Within r2SCAN with HSE06 band edges, Co on Mg's site in Mg2Zn3SeS4 (I-4m2) (remark: further charges may be stable) is found to have a ZPL position for hole capture by a center of charge -1 of 3.04 eV, a Franck-Condon shift d$_{FC}$ for capture of a hole by a center of charge -1 of 0.29 eV, an average vibrational quantum for hole capture by a center of charge -1 of 33 meV, a lower bound on the electron–phonon coupling strength (Huang–Rhys S) for hole capture at defect charge -1 of 8.8, a classical hole capture barrier (q = -1) of 6.48 eV and an emission maximum assuming radiative hole capture by a center of charge -1 of 2.74 eV.